DFT results

| Formula | System | Method | Remark | Relative weight of the specified vibration in the band [%] |
|---|---|---|---|---|
| SiO2(101) (α-cristobalite, 4.9 single silanols/nm²) | band of the torsion of OH bonded to Si (one mode per cell) at the reacting site after the step O-HfCl(OH)2* + H2O → O-Hf(OH)3* + HCl (earlier: HfCl4 binds at O-H and loses Cl as HCl, then H2O replaces the grafted group's Cl with OH, releasing HCl (twice)), 1.6 nm² cell | r²SCAN+rVV10 | the product may have lower forms | 77 |